formula, symmetry, system, functional, electron affinity [eV]
VOF₂(010) slab, P1, "terminated by 2 O over VF, from the bulk band edges", DFT-HSE06, 6.14